Formula & Space group & System & Functional & Remark & Result \\
\hline
cubic RbAlO$_{2}$ (rubidium aluminate) & Fd$\bar{3}$m, no. 227 & biaxially strained by -1.5% in the (110) plane & DFT-PBE & - & electron effective mass 0.39 m₀ \\
trigonal ordered In$_{0.5}$Ga$_{0.5}$As & P3m1, no. 156 & biaxially strained by -1.5% in the (11$\bar{2}$0) plane & DFT-PBE & - & strain-induced change in total energy 4.459 meV per atom; avg. in-plane stress (+ = tension) -1.709 GPa \\
NbPtSiP & P4/nmm & - & DFT-PBEsol & - & theoretical density 9.630 g/cm³; average distance from each atom to its closest neighbor 2.568 angstrom; unit cell dimension a 3.631 angstrom; cell length c 9.081 angstrom; average distance from the Nb site to its 12 nearest neighbors 2.843 angstrom \\
cubic SnAu$_{2}$Ag & F$\bar{4}$3m, no. 216 & - & DFT-PBE & doubtful: it includes the strain energy of another functional's geometry & E$_{form}$ 0.00 eV atom⁻¹ \\
HfTiGe2Si2 & C2 & - & MACE-MPA-0 (machine-learned potential) & - & E$_{form}$ -0.43 eV atom⁻¹ \\
YScGaN3 & Imm2 & - & DFT-PBE & - & volume 12.2 Å^3/atom \\
tetragonal ordered Cd$_{0.2}$Hg$_{0.8}$S & I$\bar{4}$m2, no. 119 & - & rev-vdW-DF2 & - & E$_{form}$ -0.32 eV atom⁻¹ \\
CrSbO4 & Cmcm & - & PET-OMat-S+D3(BJ) (machine-learned potential) & not the ground state & polycrystalline shear modulus in the Voigt-Reuss-Hill approximation 38.39 GPa; VRH-averaged elastic modulus E 99.89 GPa; Poisson's ratio ν$_{H}$ in the Hill approximation 0.301; isotropic aggregate V$_{P}$ 5.061 km/s; transverse wave speed c$_{T}$ in a polycrystalline solid 2.700 km/s; elastic-constant Debye temperature T$_{D}$ 387.0 K \\
tetragonal SnSi$_{5}$ & I$\bar{4}$m2, no. 119 & - & LAK & - & electron effective mass 0.30 m₀ \\
rhombohedral NiCoGe$_{4}$ & R$\bar{3}$m, no. 166 & +0.5% [0001] uniaxial strain & DFT-PBEsol & - & mean strain normal to the load axis -0.172 % \\
Li2ZrMoO6 & R-3 & - & DFT (LDA) & - & unit cell dimension a 5.057 angstrom; cell length c 14.18 angstrom; theoretical density 4.714 g/cm³; average distance from each atom to its closest neighbor 1.929 angstrom \\
α-ZrSi & Pnma & - & PBEsol+SOC & - & near-Fermi-level density of states (DOS, window half-width ≈ 0.4 eV) 0.309 states/eV per atom \\
rhombohedral MgCaS$_{2}$ & R$\bar{3}$m, no. 166 & - & HSE06@PBE & - & calculated bandgap energy 3.90 eV \\
tetragonal NbTaK$_{2}$O$_{6}$ & P4mm, no. 99 & biaxially strained by -2% in the (001) plane & GW (G0W0 from PBE) & - & calculated direct gap E$_{g}$,dir 3.944 eV \\
MoCrC2 & P63/mmc & -3% biaxial strain in the (0001) plane & WC & - & calculated bandgap energy 0.00 eV \\
tetragonal Ru$_{2}$LaKO$_{6}$ & P4/mmm, no. 123 & - & DFT-PBE & doubtful: it includes the strain energy of another functional's geometry & E$_{form}$ -1.68 eV atom⁻¹ \\